DFT (PBEsol) predicts that TiMnCo4 (space group F-43m) (+1.5% biaxial strain in the (001) plane) has a V/N of 11.8 Å^3/atom.